Task: estimate the LAK on r2SCAN geometries result for a Ga atom (bonded to 4 O at 1.80 to 1.90 Å) in amorphous InGaZnO4 of low density (5.53 g/cm³) (defect-free, quenched sample 4) (remark: such values missed their lab check; a learned potential made the glass).
Answer: ⁷¹Ga quadrupole coupling C_Q (eQV_zz/h) -15.4 MHz